Simulation summary

crystal, space group, theory, hole eff. mass (directional harmonic avg.) [mₑ]
monoclinic Ti2PtS4Se2, "Cm, monoclinic", r2SCAN+D3(BJ), 0.455